{"formula": "Si2GeSn", "sg": "P3m1", "xc": "LDA", "density of electronic states g(E) within roughly 0.2 eV on either side of the Fermi level [states/eV per atom]": 0.187}
{"formula": "Fe-Pt-Pd-Ni compound Fe2PtPd3Ni2", "sg": "Pmm2", "xc": "PBEsol", "density of electronic states g(E) within roughly 0.2 eV on either side of the Fermi level [states/eV per atom]": 0.857, "spin polarization ratio near the Fermi energy [%]": -57.79, "largest atomic spin magnetic moment [μ_B]": 3.122}